Calculated properties

hexagonal Cu4PdSr (P-6m2) (ε_biax = -1.5% in the (0001) plane) was studied in AM05 (remark: doubtful: the k-mesh, or the interpolation on it, may be too coarse), where its density of states within about 0.2 eV of the Fermi energy equals 0.285 states/eV per atom.
orthorhombic Pb2SO (Pmma) was studied in WC, where its density of states within about 0.2 eV of the Fermi energy equals 0.053 states/eV per atom.
Within DFT (PBEsol), trigonal NiIr2Mo3Si3 (P3m1) (cell parameters taken from Mo3Co2NiSi3) is found to have a density of states within about 0.2 eV of the Fermi energy of 0.546 states/eV per atom, an elastic stiffness c11 of 323.8 GPa, an elastic stiffness c12 of 343.7 GPa, an elastic stiffness c13 of 308.2 GPa, an elastic stiffness c33 of 465.5 GPa and an elastic stiffness c44 of 53.95 GPa.
Within DFT (r2SCAN), tetragonal Ag2ScMg (P4/mmm) (cell parameters taken from MgYAg2) is found to have a density of states within about 0.2 eV of the Fermi energy of 0.586 states/eV per atom, a mean Fermi velocity ⟨v_F⟩ of 5.627 10⁵ m/s, a shear modulus (VRH average) of 23.64 GPa, a polycrystalline Young's modulus (Hill) of 60.06 GPa, an elastic stiffness c11 of 60.46 GPa and an elastic stiffness c12 of 34.08 GPa.
trigonal W5Ti4 (P-3m1) was studied in HSE03, where its density of states within about 0.2 eV of the Fermi energy equals 0.987 states/eV per atom.
Within DFT (r2SCAN), hexagonal Fe3As (P63/mmc) is found to have a density of states within about 0.2 eV of the Fermi energy of 0.476 states/eV per atom, a spin polarisation in the vicinity of the Fermi level of -30.34 %, a shear modulus (VRH average) of 46.65 GPa, a polycrystalline Young's modulus (Hill) of 125.8 GPa, a largest atomic spin magnetic moment of 2.788 μB and a total energy with respect to the Pm-3m structure of 33.42 meV per atom.
Within r2SCAN+D3(BJ)-ATM, monoclinic AgPd5 (C2/m) (ε_biax = +2% in the (001) plane) is found to have a density of states within about 0.2 eV of the Fermi energy of 1.615 states/eV per atom, an E(ε) − E(0) of 9.854 meV per atom and a direction-averaged in-plane stress σ_ip (positive for tension) of 4.916 GPa.
CsCl-type FeSi was studied in hybrid DFT (HSE06) (remark: doubtful: the k-mesh, or the interpolation on it, may be too coarse), where its density of states within about 0.2 eV of the Fermi energy equals 0.046 states/eV per atom.
Within AM05, monoclinic Ga2Sr3As4 (C2/m) is found to have a density of states within about 0.2 eV of the Fermi energy of 0.081 states/eV per atom.
rhombohedral WRu3Ge4 (R3) was studied in DFT (PBEsol), where its density of states within about 0.2 eV of the Fermi energy equals 0.697 states/eV per atom.
hexagonal AlWTiC (P-6m2) (+0.5% axial strain in the [1-100] direction) was studied in DFT (r2SCAN), where its density of states within about 0.2 eV of the Fermi energy equals 0.546 states/eV per atom, its E(ε) − E(0) equals 0.287 meV per atom and its tension-positive uniaxial stress equals 1.424 GPa.
orthorhombic NiPt4Co5 (Pmmm) was studied in DFT-LDA, where its density of states within about 0.2 eV of the Fermi energy equals 1.167 states/eV per atom, its spin polarisation in the vicinity of the Fermi level equals -56.61 %, its shear modulus (VRH average) equals 131.8 GPa, its polycrystalline Young's modulus (Hill) equals 340.4 GPa, its largest atomic spin magnetic moment equals 1.740 μB and its magnetocrystalline anisotropy energy (MAE, easy axis positive) equals -0.036 meV per atom.
Within DFT (PBEsol), monoclinic Ir3Ag2Co2 (Cm) ((001) plane strained biaxially by +1.6%, remaining dimensions unchanged) is found to have a density of states within about 0.2 eV of the Fermi energy of 1.150 states/eV per atom, a spin polarisation in the vicinity of the Fermi level of -15.58 %, a largest atomic spin magnetic moment of 1.756 μB, an E(ε) − E(0) of 10.55 meV per atom and a direction-averaged in-plane stress σ_ip (positive for tension) of 7.243 GPa.
Within DFT (PBEsol), RuWO5 (Amm2) (-0.75% biaxial strain in the (100) plane) is found to have a density of states within about 0.2 eV of the Fermi energy of 0.249 states/eV per atom, an E(ε) − E(0) of 2.936 meV per atom and a direction-averaged in-plane stress σ_ip (positive for tension) of -4.346 GPa.
Within hybrid DFT (HSE06), orthorhombic Ta5CoNb2 (Imm2) is found to have a density of states within about 0.2 eV of the Fermi energy of 0.760 states/eV per atom.
Within r2SCAN-L, monoclinic SnTaHfSe6 (Cm) (under 4.5 GPa) is found to have a density of states within about 0.2 eV of the Fermi energy of 0.230 states/eV per atom.
Within DFT (PBEsol), La4Rh4InPb (C2/m) (on the lattice of La4Rh4InGa) is found to have a density of states within about 0.2 eV of the Fermi energy of 0.810 states/eV per atom.
orthorhombic LiPt (Pmmn) (cell parameters taken from PtPd) was studied in DFT-LDA, where its density of states within about 0.2 eV of the Fermi energy equals 0.614 states/eV per atom and its mean Fermi velocity ⟨v_F⟩ equals 4.031 10⁵ m/s.
Within vdW-DF2, Sr2Au2Bi (P4/mbm) is found to have a density of states within about 0.2 eV of the Fermi energy of 0.517 states/eV per atom.
Within MS-PBEl, orthorhombic Bi3KCs (Fmmm) is found to have a density of states within about 0.2 eV of the Fermi energy of 0.268 states/eV per atom.
Within DFT-LDA, cubic CoRhMnGe (F-43m) (under uniaxial strain of +2% in the [111] direction, other dimensions fixed) is found to have a density of states within about 0.2 eV of the Fermi energy of 0.364 states/eV per atom, a mean Fermi velocity ⟨v_F⟩ of 4.763 10⁵ m/s, a spin polarisation in the vicinity of the Fermi level of 43.73 %, a largest atomic spin magnetic moment of 3.286 μB, a magnetocrystalline anisotropy energy (MAE, easy axis positive) of 0.016 meV per atom and a K_u of 0.211 MJ/m³.
Within DFT-LDA, A15 RhCr3 (ε_biax = +1% in the (001) plane) is found to have a density of states within about 0.2 eV of the Fermi energy of 1.669 states/eV per atom.
tetragonal CoTi2 (I4/mmm) (-1.2% axial strain in the [110] direction) was studied in LDA (VWN), where its density of states within about 0.2 eV of the Fermi energy equals 0.931 states/eV per atom, its mean Fermi velocity ⟨v_F⟩ equals 2.593 10⁵ m/s and its largest atomic spin magnetic moment equals 0.000 μB.
B2 CdO was studied in PBEsol+SOC, where its density of states within about 0.2 eV of the Fermi energy equals 0.294 states/eV per atom and its mean Fermi velocity ⟨v_F⟩ equals 1.572 10⁵ m/s.
hexagonal Pb3Ni2IrLa3 (P-62m) ((0001) plane strained biaxially by -2.25%, remaining dimensions unchanged) was studied in DFT (r2SCAN), where its density of states within about 0.2 eV of the Fermi energy equals 0.429 states/eV per atom, its E(ε) − E(0) equals 15.15 meV per atom and its direction-averaged in-plane stress σ_ip (positive for tension) equals -4.731 GPa.
Within BLYP, cubic Au2Ge (Fm-3m) (cell parameters taken from Au2Si) is found to have a density of states within about 0.2 eV of the Fermi energy of 0.406 states/eV per atom, a mean Fermi velocity ⟨v_F⟩ of 9.554 10⁵ m/s, a shear modulus (VRH average) of 7.57 GPa, a polycrystalline Young's modulus (Hill) of 22.18 GPa, an elastic stiffness c11 of 118.7 GPa and an elastic stiffness c12 of 97.35 GPa.
Within hybrid DFT (HSE06), monoclinic Ga4Y (P21/m) is found to have a density of states within about 0.2 eV of the Fermi energy of 0.220 states/eV per atom.
Within DFT (r2SCAN), orthorhombic Al4NiPt2Ru (Cmmm) is found to have a density of states within about 0.2 eV of the Fermi energy of 0.317 states/eV per atom.
Within DFT (r2SCAN), monoclinic Ni3Fe4Pt (C2) is found to have a density of states within about 0.2 eV of the Fermi energy of 0.742 states/eV per atom, a spin polarisation in the vicinity of the Fermi level of -65.16 % and a largest atomic spin magnetic moment of 2.995 μB.
orthorhombic Sn4PdPtBa2 (Amm2) was studied in DFT (r2SCAN), where its density of states within about 0.2 eV of the Fermi energy equals 0.354 states/eV per atom.
hexagonal ordered Mg0.875Zn0.125 (P-6m2) (under uniaxial strain of +1% in the [1-100] direction, other dimensions fixed) was studied in DFT (r2SCAN) (remark: doubtful), where its density of states within about 0.2 eV of the Fermi energy equals 0.288 states/eV per atom.
Within DFT (PBEsol), rhombohedral Al4Ni2PtNb (R3m) is found to have a density of states within about 0.2 eV of the Fermi energy of 0.437 states/eV per atom.